Simulation summary

According to LAK, hexagonal TaSi2 (remark: not checked against measurements) has a ρ₀λ product along a (constant mean free path approximation) of 19.0 ×10⁻¹⁶ Ω m², a ρ₀λ product along c (constant mean free path approximation) of 20.7 ×10⁻¹⁶ Ω m² and a ρλ averaged over directions at constant λ of 19.6 ×10⁻¹⁶ Ω m².